Task: estimate the PET-OMAD-S+D3(BJ) (machine-learned potential) result for Ta2O5 [Pmm2, No. 25] (ε_biax = -2% in the (001) plane).
Answer: energy relative to the unstrained cell 11.25 meV/atom and mean in-plane stress, positive in tension -7.408 GPa

Task: estimate the LDA result for WReS2Se2 [P-6m2, No. 187] (-2% [1-100] uniaxial strain) (remark: doubtful: it includes the strain energy of another functional's geometry).
Answer: energy relative to the unstrained cell -11.28 meV/atom

Task: estimate the LDA result for a free-standing 2D crystal of SnGeSe2 (uniaxially strained by +2% along a shortest lattice vector).
Answer: energy relative to the unstrained cell 1.804 meV/atom and uniaxial stress, positive in tension 0.689 N/m

Task: estimate the SevenNet-l3i5 (machine-learned potential) result for Al2NP [P3m1, No. 156] (under biaxial strain of +1% in the (0001) plane, other dimensions fixed).
Answer: energy relative to the unstrained cell 2.160 meV/atom and mean in-plane stress, positive in tension 2.284 GPa

Q: What does PBEsol+D3(BJ) give for Na2HCl [R-3m, No. 166] (under biaxial strain of +1% in the (10-10) plane, other dimensions fixed)?
A: The energy relative to the unstrained cell is 0.737 meV/atom and the mean in-plane stress, positive in tension is 0.603 GPa.

Task: estimate the MS2 result for HfPtSi [F-43m] (+2% biaxial strain in the (110) plane, other dimensions held).
Answer: energy relative to the unstrained cell 17.32 meV/atom and mean in-plane stress, positive in tension 7.330 GPa

Q: What does MACE-MPA-0 (machine-learned potential) give for SnFeCu2Se4 [Fmm2, No. 42] (ε_biax = -0.8% in the (100) plane)?
A: The energy relative to the unstrained cell is 0.817 meV/atom and the mean in-plane stress, positive in tension is -0.697 GPa.

Task: estimate the PET-MAD-S 1.6 (machine-learned potential) result for Fe2BaS3 [Cmcm, No. 63] (+1.5% [100] uniaxial strain).
Answer: energy relative to the unstrained cell 0.902 meV/atom and uniaxial stress, positive in tension 0.974 GPa

Q: What does SevenNet-0+D3(BJ) (machine-learned potential) give for K3Rb2Cl5 [C2/m, No. 12] (ε_biax = +2% in the (001) plane)?
A: The energy relative to the unstrained cell is 2.151 meV/atom and the mean in-plane stress, positive in tension is 0.598 GPa.

Task: estimate the MACE-MPA-0 (machine-learned potential) result for Co8Nb2TaTi [R3m, No. 160] (ε_biax = +1.5% in the (0001) plane).
Answer: energy relative to the unstrained cell 5.490 meV/atom and mean in-plane stress, positive in tension 4.542 GPa

Q: What does PBEsol give for Sn2Si3Ge5 [I-4m2] (-1.6% uniaxial strain along [110])?
A: The energy relative to the unstrained cell is 1.677 meV/atom and the uniaxial stress, positive in tension is -1.313 GPa.

Task: estimate the optB88-vdW result for SnHfS2Se2 [P3m1, No. 156] (ε_biax = +1% in the (0001) plane).
Answer: energy relative to the unstrained cell 2.028 meV/atom and mean in-plane stress, positive in tension 1.302 GPa

Task: estimate the PET-OMat-S (machine-learned potential) result for In2ScYN4 [Pmm2, No. 25] (+1.6% [100] uniaxial strain).
Answer: energy relative to the unstrained cell 2.861 meV/atom and uniaxial stress, positive in tension 4.312 GPa

Q: What does SevenNet-0+D3(BJ) (machine-learned potential) give for Sn3SSe5 [P3m1, No. 156] (ε_biax = -2% in the (0001) plane)?
A: The energy relative to the unstrained cell is 6.483 meV/atom and the mean in-plane stress, positive in tension is -2.184 GPa.

Task: estimate the PBE result for WNbSi4 [Amm2, No. 38] (under biaxial strain of +2.4% in the (010) plane, other dimensions fixed) (remark: doubtful).
Answer: energy relative to the unstrained cell 19.73 meV/atom

Task: estimate the PBEsol result for ZnMg3O4 [Pm-3m, No. 221] (under +2.25% shear between [001] and [110]).
Answer: energy relative to the unstrained cell 1.906 meV/atom and shear stress 2.885 GPa

Task: estimate the PET-OMAD-S (machine-learned potential) result for Si2GeSn [P-4m2, No. 115] (+0.8% [110] uniaxial strain).
Answer: energy relative to the unstrained cell 0.338 meV/atom and uniaxial stress, positive in tension 0.564 GPa

Q: What does PBEsol give for a free-standing 2D crystal of NbNaCl6 (biaxially strained in plane by +1.5%)?
A: The energy relative to the unstrained cell is 0.514 meV/atom and the mean in-plane stress, positive in tension is 0.179 N/m.

Q: What does PET-OMat-S (machine-learned potential) give for Ga4InAs2Sb3 [R3m, No. 160] (under biaxial strain of +3% in the (0001) plane, other dimensions fixed)?
A: The energy relative to the unstrained cell is 17.55 meV/atom and the mean in-plane stress, positive in tension is 3.024 GPa.

Q: What does PBE+D3(BJ) give for 3R-MoSe2 [R3m] (+2% biaxial strain in the (0001) plane)?
A: The energy relative to the unstrained cell is 10.02 meV/atom and the mean in-plane stress, positive in tension is 4.077 GPa.

Q: What does PBEsol give for MoWN2 [Imm2, No. 44] (+0.5% [100] uniaxial strain)?
A: The energy relative to the unstrained cell is 0.373 meV/atom and the uniaxial stress, positive in tension is 2.648 GPa.

Q: What does LDA give for CuAu-ordered Ga2AsSb [P-4m2, No. 115] (ε_biax = +1.2% in the (001) plane)?
A: The energy relative to the unstrained cell is 2.155 meV/atom and the mean in-plane stress, positive in tension is 1.133 GPa.

Q: What does PET-OMat-S (machine-learned potential) give for AuCuIn8 [C222] (-1.5% biaxial strain in the (001) plane)?
A: The energy relative to the unstrained cell is 1.947 meV/atom and the mean in-plane stress, positive in tension is -0.819 GPa.

Q: What does PBE give for B11 CuTi (ε_biax = -1% in the (100) plane) (remark: doubtful: it includes the strain energy of another functional's geometry)?
A: The energy relative to the unstrained cell is 5.532 meV/atom.

Task: estimate the PBE+D3 result for LiOH [P4/nmm] (-1.5% uniaxial strain along [100]).
Answer: energy relative to the unstrained cell 0.379 meV/atom and uniaxial stress, positive in tension -0.953 GPa

Q: What does SevenNet-0 (machine-learned potential) give for Al2LaCsGe2 [Pmm2, No. 25] (ε_biax = +1.2% in the (001) plane)?
A: The energy relative to the unstrained cell is 1.466 meV/atom and the mean in-plane stress, positive in tension is 0.699 GPa.

Q: What does PET-OMat-S (machine-learned potential) give for a sheet of TiSnS3Se (+1% biaxial strain in its plane)?
A: The energy relative to the unstrained cell is 1.705 meV/atom and the mean in-plane stress, positive in tension is 0.700 N/m.

Q: What does PBEsol give for Cd3HgS2Se2 [P3m1, No. 156] (under biaxial strain of +2% in the (0001) plane, other dimensions fixed)?
A: The energy relative to the unstrained cell is 7.340 meV/atom and the mean in-plane stress, positive in tension is 2.325 GPa.

Q: What does PBE give for CsRbI8 [Pc] (+2% biaxial strain in the (001) plane)?
A: The energy relative to the unstrained cell is 0.858 meV/atom and the mean in-plane stress, positive in tension is 0.132 GPa.

Q: What does PET-OMAD-S (machine-learned potential) give for ZnCdSi2O6 [R3, No. 146] (+3% strain along [1-100], no Poisson relaxation)?
A: The energy relative to the unstrained cell is 9.399 meV/atom and the uniaxial stress, positive in tension is 9.947 GPa.

Q: What does PBEsol give for SnCu2MgTe4 [I-4, No. 82] (-1% [001] uniaxial strain)?
A: The energy relative to the unstrained cell is 0.300 meV/atom and the uniaxial stress, positive in tension is -0.304 GPa.

Q: What does r2SCAN give for Ca3BN2Br3 [R32] (+3% biaxial strain in the (0001) plane)?
A: The energy relative to the unstrained cell is 6.457 meV/atom and the mean in-plane stress, positive in tension is 1.414 GPa.